DFT results

tetragonal MoNiAu₂ in P4mm was studied in HSE, where its density of states within about 0.2 eV of the Fermi energy equals 0.559 states/eV per atom and its mean Fermi speed equals 4.982 10⁵ m/s.
cubic CoRh₁₅Al₁₆ in Fm3̄m was studied in r²SCAN, where its cell length a equals 11.88 angstrom.
The (112̄0) surface of rhombohedral SrIr₂CuGa₄ in R3̄m (film 4.2 angstroms in thickness) was studied in r²SCAN, where its WF equals 3.19 eV.
Within LDA, a Re substitutional on vanadium in monoclinic CaV₂O₆ in C2/m (dopant: Re, 16.7%) (remark: doubtful: the moment doesn't fit the electron count, so bands are partly filled on this k-mesh) is found to have a cell spin magnetic moment of 1.464 μ_B and a max. atomic spin moment ms of 0.468 μ_B.